Relaxed structures from a DFT study of interstitial H in amorphous In-Si oxide (In:Si = 5:1)

They can include metastable forms and reference structures, such as a clean host or a free molecule. Learned potentials proposed many of the starting structures, and made any amorphous part.

A periodic cell (HIn50O95Si10, charge -1), relaxed in r2SCAN:
156
Lattice="12.5959 0 0 0 12.5959 0 0 0 12.5959" pbc="T T T"
In 7.563 2.932 0.126
O 1.064 6.764 0.076
O 8.057 7.323 0.137
O 2.225 4.21 0.249
O 2.618 9.175 0.238
In 9.349 0.256 0.315
In 6.436 5.95 0.344
In 7.919 9.569 0.262
H 3.036 3.744 0.548
O 4.529 6.96 0.534
O 9.979 9.163 0.618
Si 12.396 1.362 0.66
O 9.218 4.083 0.79
O 0.02 10.03 0.883
In 10.126 6.954 0.952
In 4.561 9.235 0.973
O 4.683 11.485 1.235
O 10.95 1.114 1.321
O 11.724 4.826 1.325
O 6.502 4.118 1.578
In 1.143 8.313 1.561
O 8.118 1.589 1.72
In 1.089 5.167 1.728
O 0.792 1.905 1.849
O 2.151 12.051 1.759
In 4.702 3.055 2.102
O 11.761 7.712 2.24
O 9.615 11.591 2.223
O 7.289 9.49 2.349
Si 3.695 12.256 2.265
In 11.017 9.9 2.378
O 6.44 6.536 2.548
In 10.246 4.186 2.642
O 2.187 6.664 2.69
O 4.091 1.137 2.774
O 9.435 6.274 2.786
In 4.332 6.587 2.77
O 4.265 8.707 2.91
Si 7.832 1.993 3.246
Si 0.48 2.374 3.369
In 7.896 7.794 3.403
In 7.966 11.187 3.417
O 1.283 9.224 3.477
O 11.962 11.43 3.54
O 6.286 2.28 3.623
O 11.462 2.352 3.613
O 4.558 4.645 3.619
In 10.59 0.361 3.651
O 1.084 3.848 3.663
In 1.364 11.246 3.675
O 3.497 11.475 3.706
O 8.612 3.387 3.812
In 6.813 4.786 3.857
O 9.805 8.841 3.879
O 6.095 11.778 3.89
O 8.486 0.824 4.142
In 11.065 6.945 4.105
O 1.18 1.215 4.344
In 4.967 10.069 4.264
O 11.034 4.821 4.596
In 2.158 7.816 4.664
In 5.214 0.794 4.812
O 7.684 6.447 4.972
O 0.423 6.734 5.09
O 4.032 6.974 5.056
O 9.056 11.235 5.204
O 6.521 9.296 5.346
O 10.577 0.941 5.749
Si 2.07 0.953 5.694
O 3.517 1.663 5.732
In 10.03 3.234 5.727
In 0.467 4.661 5.68
O 3.368 9.585 5.722
O 6.156 4.146 5.806
In 4.278 4.976 5.781
O 2.021 11.892 5.796
In 10.04 9.607 5.889
O 10.657 7.546 6.149
O 12.139 9.996 6.187
In 8.534 0.256 6.457
O 6.439 1.009 6.519
O 4.558 11.732 6.53
O 2.455 4.35 6.552
Si 3.153 10.956 6.644
In 8.769 6.784 6.654
O 11.897 3.2 6.76
Si 6.951 9.589 6.884
O 1.365 1.48 7.032
O 9.424 4.845 7.036
In 4.183 7.984 7.01
In 12.582 7.599 7.083
O 8.323 8.745 7.061
O 8.739 2.34 7.152
O 2.139 7.555 7.186
In 11.894 1.056 7.302
In 6.681 2.947 7.412
O 7.295 11.078 7.437
O 4.487 6.071 7.728
O 0.143 5.636 7.757
Si 11.954 10.366 7.766
In 3.017 2.617 7.888
O 5.773 8.992 7.871
O 10.36 10.175 8.011
O 2.722 10.593 8.108
In 5.733 12.44 8.242
O 12.417 11.841 8.254
O 9.267 0.052 8.47
In 2.315 5.765 8.536
O 0.11 9.134 8.508
O 4.852 3.447 8.556
Si 8.934 4.899 8.599
O 7.357 4.576 8.681
In 12.032 3.879 8.766
O 9.166 6.489 8.844
O 3.874 0.838 8.972
O 1.648 3.698 9.056
O 6.881 1.637 9.22
O 11.431 1.76 9.232
In 9.09 1.849 9.437
In 9.005 10.907 9.448
O 9.856 3.94 9.529
In 5.553 5.53 9.527
In 1.95 9.31 9.522
O 1.437 7.231 9.978
O 5.972 11.314 9.958
O 1.474 1.066 10.11
In 5.848 9.147 10.095
O 3.8 8.565 10.171
In 12.283 0.029 10.307
O 3.576 5.475 10.314
O 6.582 7.141 10.346
Si 3.035 0.767 10.398
In 5.433 2.602 10.485
O 8.15 9.414 10.517
O 10.933 8.289 10.597
O 12.385 4.631 10.701
In 8.83 7.412 10.662
O 0.723 10.581 10.757
In 12.274 6.723 10.982
O 3.433 2.209 11.125
In 1.523 3.262 11.095
O 10.464 11.664 11.051
O 3.392 12.101 11.345
O 6.353 4.36 11.38
O 9.196 1.991 11.546
In 3.009 7.063 11.561
O 10.313 6.048 11.694
In 11.439 9.899 11.728
In 10.723 3.932 11.973
In 5.758 12.004 11.966
O 12.33 2.51 12.107
O 6.035 1.499 12.157
O 5.907 9.702 12.164
O 0.285 0.076 12.421
In 1.782 11.138 12.51
O 7.781 11.636 12.528

A periodic cell (HIn50O95Si10, charge -1), relaxed in HSE06:
156
Lattice="12.5959 0 0 0 12.5959 0 0 0 12.5959" pbc="T T T"
O 2.153 4.223 0.15
O 1.06 6.779 0.095
O 8.045 7.309 0.116
In 7.551 2.932 0.16
O 2.629 9.201 0.284
In 7.921 9.564 0.261
In 9.314 0.281 0.355
In 6.438 5.928 0.394
H 2.995 3.825 0.455
O 4.541 6.97 0.543
O 9.976 9.174 0.628
Si 12.394 1.338 0.652
O 9.251 4.022 0.819
In 10.116 7.005 0.949
O 0.003 10.044 0.874
In 4.567 9.248 0.995
O 4.72 11.484 1.219
O 10.96 1.062 1.315
O 11.763 4.797 1.346
In 1.119 8.333 1.53
O 6.527 4.122 1.61
O 8.113 1.584 1.742
In 1.124 5.158 1.703
O 2.202 12.09 1.713
O 0.776 1.903 1.841
In 4.557 3.159 2.016
Si 3.744 12.271 2.247
O 11.76 7.733 2.251
O 9.605 11.593 2.262
O 7.353 9.475 2.358
In 11.009 9.917 2.38
O 6.449 6.538 2.556
In 10.268 4.218 2.655
O 2.2 6.676 2.657
O 4.19 1.128 2.764
O 9.47 6.292 2.77
In 4.349 6.594 2.772
O 4.312 8.709 2.937
Si 7.863 2.007 3.27
Si 0.479 2.382 3.358
In 7.911 7.771 3.404
O 1.29 9.273 3.413
In 7.964 11.174 3.445
O 11.976 11.442 3.527
O 11.467 2.342 3.615
In 1.378 11.294 3.596
In 10.598 0.358 3.675
O 6.341 2.334 3.674
O 1.074 3.857 3.658
O 4.589 4.705 3.673
O 3.495 11.462 3.664
O 8.668 3.389 3.826
In 6.79 4.743 3.863
O 9.821 8.839 3.894
O 6.102 11.768 3.918
In 11.088 6.964 4.111
O 8.51 0.827 4.154
O 1.207 1.231 4.321
In 4.939 10.097 4.319
In 2.164 7.86 4.548
O 11.068 4.849 4.603
In 5.252 0.847 4.762
O 7.717 6.414 4.95
O 0.479 6.782 5.121
O 3.945 6.983 5.096
O 9.037 11.225 5.232
O 6.474 9.269 5.364
Si 2.093 0.954 5.67
O 3.543 1.643 5.721
In 10.036 3.233 5.731
In 0.483 4.677 5.684
O 3.3 9.566 5.721
O 10.592 0.93 5.768
O 6.151 4.154 5.839
In 4.282 4.989 5.802
O 2.017 11.899 5.758
In 10.019 9.592 5.901
O 10.667 7.534 6.151
O 12.114 9.967 6.202
In 8.53 0.252 6.473
O 6.423 0.984 6.521
O 2.462 4.345 6.546
O 4.537 11.666 6.535
In 8.781 6.767 6.639
Si 3.106 10.946 6.637
O 11.899 3.213 6.751
Si 6.922 9.562 6.894
O 1.381 1.487 7.003
O 9.405 4.837 7.03
In 4.15 7.976 7.009
O 8.296 8.712 7.041
O 8.729 2.332 7.125
In 0.009 7.603 7.088
In 11.923 1.064 7.294
In 6.672 2.928 7.411
O 2.148 7.627 7.443
O 7.267 11.047 7.442
O 0.156 5.635 7.741
O 4.49 6.069 7.719
Si 11.921 10.353 7.771
In 3.016 2.625 7.885
O 5.739 8.969 7.877
O 10.325 10.184 8.005
O 2.633 10.608 8.091
O 12.386 11.83 8.242
In 5.712 12.41 8.223
O 9.196 0.051 8.498
O 0.038 9.113 8.532
O 4.842 3.439 8.558
Si 8.919 4.882 8.592
In 2.32 5.77 8.587
O 7.345 4.566 8.682
In 12.018 3.884 8.752
O 3.855 0.82 8.931
O 9.166 6.464 8.853
O 1.647 3.706 9.056
O 6.87 1.651 9.208
O 11.446 1.747 9.212
In 9.069 1.844 9.454
O 9.842 3.909 9.499
In 5.567 5.551 9.511
In 1.931 9.242 9.457
In 9.022 10.906 9.475
O 1.416 7.204 10.048
O 5.944 11.306 9.958
O 1.478 1.063 10.11
In 5.822 9.15 10.107
O 3.774 8.598 10.225
In 12.296 0.003 10.288
O 3.616 5.529 10.31
O 6.594 7.17 10.281
Si 3.05 0.766 10.369
In 5.449 2.622 10.484
O 8.165 9.416 10.531
O 12.348 4.608 10.686
In 8.815 7.409 10.653
O 10.929 8.253 10.661
O 0.744 10.55 10.75
In 12.266 6.691 11.021
O 10.498 11.632 11.011
O 3.445 2.215 11.068
In 1.483 3.194 11.065
O 3.403 12.118 11.333
O 6.363 4.372 11.4
O 9.165 1.971 11.555
In 3.016 7.078 11.577
O 10.315 6.034 11.741
In 11.458 9.896 11.717
In 10.746 3.935 12.021
In 5.782 12.008 11.955
O 6.075 1.489 12.11
O 12.307 2.485 12.102
O 5.916 9.687 12.18
O 0.303 0.072 12.4
In 1.807 11.144 12.477
O 7.803 11.625 12.513

A periodic cell (HIn50O95Si10, charge +1), relaxed in r2SCAN:
156
Lattice="12.5959 0 0 0 12.5959 0 0 0 12.5959" pbc="T T T"
O 7.809 11.631 0.038
In 6.348 6.05 0.146
O 1.125 6.682 0.105
O 8.066 7.334 0.146
In 7.484 3 0.178
O 2.611 9.143 0.219
In 7.904 9.56 0.262
In 9.424 0.259 0.381
Si 12.575 1.549 0.452
O 10.957 1.664 0.55
O 4.516 7.047 0.573
O 9.272 4.011 0.676
O 9.974 9.218 0.664
O 2.781 4.139 0.789
O 0.039 10.011 0.888
In 4.544 9.303 0.988
In 10.093 7.051 1.054
O 4.73 11.507 1.25
O 6.235 4.167 1.428
O 11.822 4.754 1.492
In 1.157 8.274 1.594
O 8.118 1.62 1.709
In 1.234 5.059 1.811
O 2.179 11.901 1.752
O 0.733 1.754 1.882
In 4.386 3.298 1.887
Si 3.694 12.401 2.13
O 3.922 1.369 2.165
O 9.765 11.736 2.218
O 11.765 7.744 2.299
O 7.317 9.499 2.349
In 11.074 9.898 2.424
In 10.183 4.119 2.64
O 6.43 6.517 2.553
O 9.43 6.22 2.814
O 2.186 6.683 2.756
In 4.333 6.678 2.791
O 4.282 8.799 2.928
Si 7.765 1.99 3.241
In 8.026 11.228 3.303
Si 0.379 2.281 3.36
O 11.348 2.211 3.525
O 4.434 4.66 3.534
In 7.817 7.801 3.481
O 1.379 9.251 3.482
O 6.196 2.235 3.562
O 12.022 11.382 3.593
O 8.471 3.441 3.74
O 1.005 3.739 3.706
In 1.444 11.274 3.672
O 3.632 11.889 3.719
In 6.7 4.762 3.828
O 9.757 8.825 3.862
O 6.209 11.809 3.933
In 10.592 0.214 3.95
In 11.027 6.88 4.121
O 8.473 0.876 4.169
In 4.961 10.202 4.24
O 1.088 1.146 4.363
O 10.993 4.718 4.619
In 2.106 7.805 4.731
In 5.217 0.792 4.819
O 7.639 6.385 4.99
O 0.369 6.666 5.08
O 4.018 6.942 5.078
O 9.203 11.295 5.095
O 6.453 9.226 5.293
Si 2.085 0.953 5.65
O 3.505 1.7 5.608
In 0.424 4.613 5.713
In 4.152 4.933 5.743
O 3.399 9.62 5.676
In 10.032 3.242 5.805
O 6.021 4.139 5.771
O 2.032 11.886 5.783
O 10.573 0.987 5.888
In 9.989 9.568 5.875
O 10.602 7.491 6.14
O 12.083 9.908 6.191
In 8.476 0.235 6.425
O 6.425 1.028 6.509
O 4.562 11.759 6.517
O 2.393 4.31 6.587
Si 3.169 10.963 6.628
In 8.719 6.733 6.673
Si 6.913 9.545 6.817
O 11.899 3.198 6.878
O 1.413 1.484 7.008
In 4.157 7.983 7.005
O 8.294 8.715 6.987
O 8.679 2.357 7.115
O 9.45 4.852 7.121
O 2.086 7.593 7.065
In 12.519 7.579 7.071
O 7.258 11.059 7.279
In 11.973 1.065 7.361
In 6.622 2.971 7.379
O 0.142 5.633 7.799
Si 11.893 10.316 7.763
O 4.323 6.084 7.851
O 5.787 8.934 7.862
In 2.956 2.585 7.985
O 10.301 10.124 8.018
O 2.768 10.577 8.093
O 12.363 11.795 8.222
In 5.777 12.413 8.222
O 9.189 0.004 8.434
In 2.237 5.775 8.531
O 0.085 9.107 8.51
O 4.801 3.475 8.569
O 7.3 4.61 8.623
Si 8.895 4.892 8.664
In 12.106 3.844 8.906
O 9.09 6.486 8.929
O 4.015 0.855 9.016
O 6.889 1.635 9.139
O 1.69 3.719 9.192
O 11.407 1.738 9.293
In 9.124 1.868 9.262
In 1.94 9.339 9.487
In 8.992 10.894 9.49
O 9.782 3.906 9.601
In 5.467 5.45 9.556
O 1.552 0.816 9.824
O 6.123 11.287 9.936
O 1.479 7.273 9.971
O 3.806 8.58 10.133
In 5.86 9.106 10.099
In 12.327 12.576 10.275
Si 3.037 0.705 10.366
In 5.427 2.491 10.408
O 3.431 5.373 10.542
O 8.129 9.343 10.51
O 6.39 7.029 10.572
O 10.941 8.339 10.589
O 12.408 4.784 10.715
In 8.95 7.41 10.742
O 0.705 10.544 10.759
In 12.316 6.828 11.008
O 10.463 11.658 11.048
O 3.427 2.143 11.121
H 7.783 1.193 11.245
In 2.109 3.784 11.329
O 6.3 4.283 11.315
O 3.431 12.058 11.343
O 8.667 1.607 11.369
In 3.021 7.184 11.595
In 11.425 9.926 11.766
O 10.426 6.134 11.854
In 5.772 11.956 11.963
O 6.107 1.435 12.06
O 0.378 2.816 12.125
In 11.059 4.055 12.191
O 5.894 9.706 12.156
O 0.345 0.15 12.339
In 1.772 11.118 12.477

A periodic cell (HIn50O95Si10, charge +1), relaxed in HSE06:
156
Lattice="12.5959 0 0 0 12.5959 0 0 0 12.5959" pbc="T T T"
In 6.31 6.054 0.011
O 7.836 11.616 0.022
O 1.143 6.684 0.108
O 8.045 7.324 0.102
In 7.483 3.038 0.16
O 2.591 9.143 0.242
In 7.895 9.553 0.282
In 9.392 0.301 0.419
Si 12.586 1.573 0.428
O 10.969 1.659 0.503
O 4.525 7.047 0.58
O 9.283 4.003 0.691
O 9.968 9.219 0.659
O 2.793 4.13 0.816
O 0.03 10.011 0.896
In 4.524 9.306 0.964
In 10.042 7.086 1.117
O 4.733 11.5 1.224
O 6.191 4.232 1.313
O 11.843 4.713 1.526
In 1.143 8.268 1.604
O 8.084 1.64 1.689
In 1.246 5.041 1.822
O 2.188 11.88 1.751
O 0.728 1.764 1.868
In 4.422 3.299 1.906
O 3.912 1.371 2.039
Si 3.703 12.408 2.099
O 9.763 11.757 2.229
O 11.751 7.772 2.332
O 7.377 9.51 2.373
In 11.059 9.905 2.428
In 10.177 4.127 2.663
O 6.444 6.533 2.698
O 2.194 6.673 2.745
In 4.353 6.67 2.774
O 9.45 6.209 2.851
O 4.339 8.79 2.901
Si 7.735 2.005 3.225
Si 0.371 2.276 3.347
In 8.039 11.25 3.315
O 6.16 2.198 3.531
O 11.345 2.194 3.506
O 4.451 4.658 3.526
O 1.431 9.245 3.478
In 7.767 7.864 3.614
O 12.022 11.384 3.574
O 8.41 3.468 3.694
O 0.993 3.728 3.716
In 1.443 11.265 3.653
O 3.664 11.916 3.689
In 6.744 4.836 3.926
O 9.755 8.828 3.895
In 10.6 0.22 3.968
O 6.226 11.782 3.964
O 8.473 0.903 4.148
In 11.008 6.883 4.148
In 4.967 10.194 4.213
O 1.08 1.141 4.348
O 10.969 4.691 4.654
In 2.093 7.769 4.714
In 5.225 0.766 4.826
O 7.739 6.397 5.082
O 0.351 6.639 5.065
O 4.002 6.909 5.066
O 9.212 11.322 5.102
O 6.465 9.186 5.269
O 3.51 1.699 5.541
Si 2.103 0.947 5.613
In 0.426 4.602 5.71
In 4.105 4.889 5.693
O 3.451 9.63 5.661
O 2.047 11.877 5.741
O 5.986 4.145 5.78
O 10.577 1.004 5.902
In 10.05 3.261 5.88
In 9.997 9.591 5.883
O 10.633 7.515 6.171
O 12.067 9.966 6.17
In 8.469 0.247 6.426
O 6.434 1.03 6.498
O 4.541 11.799 6.535
O 2.384 4.274 6.582
Si 3.177 10.962 6.609
In 8.785 6.752 6.773
Si 6.904 9.526 6.802
O 11.93 3.194 6.895
O 1.44 1.462 6.983
O 2.081 7.598 6.99
In 4.151 7.958 6.961
O 8.304 8.732 6.983
O 8.67 2.367 7.119
In 12.544 7.562 7.072
O 9.512 4.868 7.216
O 7.205 11.051 7.224
In 12.001 1.061 7.347
In 6.605 2.964 7.368
Si 11.91 10.325 7.746
O 0.171 5.623 7.791
O 5.781 8.892 7.836
O 4.259 6.088 7.863
In 2.926 2.572 8.016
O 10.325 10.119 8.027
O 2.745 10.549 8.054
O 12.363 11.803 8.222
In 5.783 12.401 8.22
O 9.113 12.577 8.444
O 7.257 4.642 8.55
In 2.226 5.765 8.544
O 0.115 9.114 8.466
O 4.775 3.455 8.559
Si 8.85 4.873 8.718
In 12.118 3.825 8.909
O 4.015 0.844 9.012
O 9.027 6.465 9.018
O 6.872 1.629 9.107
O 1.686 3.727 9.229
O 11.4 1.73 9.263
In 9.099 1.839 9.277
In 5.429 5.424 9.513
In 1.937 9.355 9.492
In 9.058 10.874 9.515
O 9.669 3.861 9.669
O 1.563 0.833 9.805
O 6.069 11.26 9.931
O 1.486 7.27 9.958
In 5.839 9.098 10.1
O 3.775 8.634 10.19
In 12.344 12.582 10.265
Si 3.042 0.693 10.358
In 5.438 2.469 10.387
O 8.146 9.328 10.498
O 3.417 5.365 10.573
O 6.224 7.016 10.578
O 11.02 8.348 10.59
O 12.276 4.795 10.678
In 9.075 7.46 10.784
O 0.714 10.548 10.764
In 12.354 6.815 11.04
O 10.504 11.635 11.011
O 3.453 2.124 11.111
O 6.326 4.256 11.23
H 7.745 1.211 11.305
O 3.409 12.05 11.336
O 8.653 1.592 11.38
In 2.172 3.757 11.366
In 3.03 7.189 11.593
In 11.445 9.935 11.779
O 10.475 6.198 11.946
O 6.15 1.41 12.011
In 5.798 11.942 11.954
O 0.397 2.856 12.123
In 11.053 4.084 12.223
O 5.908 9.694 12.164
O 0.378 0.183 12.311
In 1.772 11.122 12.477

A periodic cell (HIn50O95Si10, charge +1), relaxed in r2SCAN:
156
Lattice="12.5959 0 0 0 12.5959 0 0 0 12.5959" pbc="T T T"
In 7.543 2.92 0.096
O 1.114 6.698 0.098
O 8.069 7.319 0.136
In 6.373 6.011 0.197
O 2.613 9.142 0.222
In 7.911 9.57 0.246
In 9.357 0.308 0.32
Si 12.521 1.478 0.537
O 4.521 7.026 0.549
O 9.972 9.196 0.64
O 9.268 4.032 0.736
O 2.718 4.122 0.742
O 10.969 1.425 0.938
O 0.03 10.019 0.889
In 10.11 7.013 1.007
In 4.548 9.294 0.98
O 4.723 11.506 1.262
O 6.266 4.093 1.399
O 11.808 4.789 1.463
In 1.145 8.285 1.589
O 8.074 1.593 1.724
In 4.377 3.286 1.794
In 1.216 5.074 1.809
O 2.173 11.924 1.751
O 0.803 1.825 1.876
Si 3.691 12.406 2.144
O 3.942 1.372 2.209
O 9.685 11.697 2.221
O 11.753 7.752 2.281
O 7.292 9.492 2.328
In 11.036 9.921 2.4
O 6.425 6.483 2.494
In 10.209 4.12 2.653
O 2.181 6.691 2.745
O 9.432 6.241 2.796
In 4.326 6.672 2.768
O 4.283 8.787 2.92
Si 7.765 1.986 3.254
Si 0.424 2.301 3.367
In 7.834 7.772 3.403
In 8.015 11.178 3.365
O 4.429 4.643 3.479
O 1.374 9.266 3.473
O 11.402 2.236 3.587
O 6.212 2.256 3.625
O 11.99 11.41 3.579
O 1.033 3.768 3.717
In 1.412 11.291 3.655
O 3.616 11.883 3.727
O 8.494 3.432 3.754
In 6.695 4.73 3.778
In 10.556 0.256 3.887
O 9.737 8.848 3.85
O 6.2 11.818 3.95
In 11.032 6.896 4.103
O 8.466 0.888 4.209
In 4.94 10.207 4.226
O 1.144 1.15 4.341
O 10.991 4.738 4.62
In 2.11 7.82 4.716
In 5.246 0.804 4.853
O 7.592 6.401 4.938
O 0.376 6.685 5.078
O 4.012 6.932 5.054
O 9.184 11.307 5.141
O 6.429 9.247 5.289
Si 2.104 0.945 5.648
O 3.53 1.692 5.647
In 0.415 4.624 5.703
In 4.135 4.919 5.679
O 3.377 9.6 5.667
In 10.022 3.216 5.8
O 6.023 4.175 5.753
O 2.014 11.88 5.785
O 10.551 0.992 5.887
In 9.996 9.575 5.862
O 10.596 7.495 6.122
O 12.098 9.89 6.18
In 8.485 0.236 6.497
O 4.536 11.745 6.486
O 6.392 1.06 6.626
O 2.401 4.311 6.572
In 8.691 6.76 6.608
Si 3.143 10.942 6.612
Si 6.901 9.562 6.807
O 11.89 3.209 6.862
O 1.42 1.497 6.989
O 9.346 4.846 7.026
In 4.178 7.955 6.985
O 8.286 8.737 6.972
O 2.105 7.584 7.082
In 12.525 7.589 7.059
O 8.683 2.346 7.224
In 11.994 1.071 7.331
In 6.659 3.031 7.344
O 7.224 11.079 7.277
Si 11.903 10.321 7.747
O 0.147 5.643 7.792
O 4.356 6.057 7.835
O 5.775 8.949 7.853
In 2.989 2.588 7.953
O 10.305 10.156 7.993
O 2.779 10.579 8.094
O 12.369 11.8 8.198
In 5.669 12.337 8.211
O 9.112 0.035 8.53
In 2.256 5.778 8.528
O 0.081 9.112 8.508
O 4.877 3.423 8.568
Si 8.924 4.895 8.608
O 7.351 4.511 8.719
In 12.134 3.862 8.892
O 9.067 6.495 8.851
O 3.998 0.881 9.041
O 1.702 3.701 9.151
O 11.471 1.736 9.271
O 6.844 1.491 9.383
In 9.286 1.891 9.397
O 9.926 3.985 9.507
In 1.947 9.326 9.481
In 9.041 10.882 9.52
In 5.486 5.471 9.557
O 1.533 0.785 9.783
O 6.035 11.286 9.944
O 1.473 7.272 9.966
H 7.135 0.967 10.146
O 3.811 8.554 10.132
In 5.857 9.109 10.097
In 12.336 12.56 10.278
Si 2.996 0.708 10.371
In 5.29 2.574 10.51
O 3.417 5.354 10.508
O 6.463 7.05 10.511
O 8.123 9.346 10.496
O 10.915 8.319 10.584
O 12.509 4.771 10.748
In 8.888 7.386 10.696
O 0.715 10.524 10.758
In 12.308 6.82 10.995
O 10.496 11.64 11.023
O 3.305 2.16 11.141
In 1.947 3.79 11.316
O 6.242 4.327 11.319
O 8.96 1.865 11.444
O 3.411 12.074 11.353
In 3.014 7.159 11.589
O 10.4 6.09 11.784
In 11.434 9.904 11.758
In 5.75 11.976 11.977
O 5.998 1.472 12.107
O 0.148 2.726 12.109
In 10.992 4.028 12.16
O 5.896 9.707 12.156
O 0.364 0.141 12.343
In 1.772 11.112 12.484
O 7.81 11.632 12.505

A periodic cell (HIn50O95Si10, charge +1), relaxed in HSE06:
156
Lattice="12.5959 0 0 0 12.5959 0 0 0 12.5959" pbc="T T T"
In 7.53 2.924 0.08
In 6.353 6.03 0.128
O 1.127 6.721 0.098
O 8.085 7.312 0.105
In 9.32 0.33 0.343
O 2.595 9.16 0.254
In 7.908 9.561 0.261
Si 12.524 1.487 0.511
O 4.517 7.029 0.554
O 9.972 9.21 0.646
O 9.313 3.975 0.713
O 2.721 4.12 0.747
O 10.963 1.433 0.849
O 0.021 10.024 0.9
In 10.116 7.06 1.031
In 4.526 9.31 0.966
O 4.716 11.512 1.238
O 6.251 4.114 1.336
O 11.838 4.785 1.515
In 1.141 8.29 1.6
O 8.053 1.597 1.714
In 4.394 3.285 1.776
In 1.243 5.061 1.83
O 2.176 11.913 1.759
O 0.781 1.809 1.868
O 3.924 1.38 2.145
Si 3.694 12.415 2.13
O 9.693 11.714 2.249
O 11.755 7.776 2.305
O 7.354 9.484 2.351
In 11.031 9.935 2.412
O 6.442 6.473 2.511
In 10.197 4.122 2.655
O 2.195 6.687 2.74
O 9.455 6.247 2.792
In 4.346 6.677 2.751
O 4.348 8.784 2.901
Si 7.755 1.99 3.245
Si 0.414 2.285 3.357
In 7.842 7.762 3.415
In 8.031 11.182 3.377
O 4.448 4.644 3.456
O 1.427 9.259 3.477
O 6.201 2.223 3.62
O 11.397 2.207 3.572
In 1.419 11.28 3.647
O 11.997 11.405 3.59
O 8.453 3.455 3.704
O 1.018 3.749 3.72
O 3.644 11.894 3.71
In 6.701 4.752 3.8
In 10.563 0.247 3.93
O 9.747 8.848 3.868
O 6.221 11.794 3.975
In 11.028 6.892 4.112
O 8.484 0.917 4.207
In 4.945 10.201 4.222
O 1.148 1.143 4.328
O 10.966 4.711 4.63
In 2.105 7.789 4.714
In 5.269 0.78 4.869
O 7.632 6.402 4.95
O 4.008 6.904 5.041
O 0.362 6.66 5.063
O 9.182 11.323 5.163
O 6.387 9.227 5.328
Si 2.128 0.938 5.618
O 3.546 1.683 5.607
In 4.115 4.884 5.633
In 0.418 4.615 5.7
O 3.408 9.605 5.663
In 10.036 3.225 5.85
O 6.007 4.173 5.754
O 2.033 11.873 5.759
O 10.56 1.007 5.917
In 9.983 9.577 5.869
O 10.604 7.496 6.128
O 12.073 9.893 6.173
In 8.48 0.243 6.516
O 2.403 4.296 6.548
O 4.531 11.76 6.517
O 6.409 1.053 6.632
In 8.708 6.765 6.628
Si 3.152 10.938 6.608
Si 6.881 9.547 6.833
O 11.907 3.219 6.879
In 4.188 7.938 6.944
O 1.443 1.491 6.959
O 2.104 7.579 7.015
In 12.536 7.586 7.048
O 8.279 8.734 6.968
O 9.358 4.866 7.058
O 8.68 2.36 7.237
In 12.03 1.078 7.33
In 6.644 3.024 7.35
O 7.201 11.061 7.298
Si 11.9 10.317 7.737
O 0.161 5.649 7.784
O 4.317 6.075 7.861
O 5.768 8.907 7.876
In 2.973 2.589 7.96
O 10.306 10.151 7.998
O 2.75 10.557 8.07
O 12.354 11.799 8.186
In 5.67 12.333 8.24
O 9.057 0.034 8.55
In 2.25 5.785 8.523
O 0.093 9.112 8.482
O 4.856 3.416 8.559
Si 8.902 4.892 8.628
O 7.328 4.522 8.695
In 12.135 3.877 8.898
O 9.034 6.488 8.899
O 3.97 0.873 9.023
O 1.696 3.716 9.143
O 11.478 1.734 9.259
O 6.77 1.47 9.363
In 9.324 1.882 9.397
O 9.907 3.976 9.513
In 1.943 9.343 9.491
In 9.061 10.873 9.523
In 5.458 5.459 9.551
O 1.515 0.793 9.757
O 1.482 7.28 9.944
O 5.987 11.26 9.966
H 7.18 1.056 10.138
In 5.835 9.098 10.125
O 3.78 8.608 10.205
In 12.345 12.541 10.265
Si 2.975 0.708 10.354
In 5.274 2.56 10.504
O 3.389 5.358 10.526
O 8.133 9.338 10.491
O 6.358 7.034 10.563
O 10.961 8.327 10.606
O 12.504 4.786 10.741
In 8.97 7.42 10.717
O 0.716 10.521 10.77
In 12.347 6.832 11.008
O 10.518 11.618 10.987
O 3.29 2.165 11.106
In 1.966 3.801 11.313
O 6.231 4.308 11.278
O 3.372 12.085 11.343
O 8.825 1.777 11.396
In 3.017 7.166 11.592
O 10.457 6.128 11.84
In 11.441 9.919 11.774
In 5.775 11.984 11.977
O 5.968 1.472 12.11
O 0.18 2.758 12.12
In 11.06 4.083 12.213
O 5.911 9.696 12.181
O 0.379 0.158 12.317
In 1.772 11.124 12.487
O 7.818 11.615 12.534
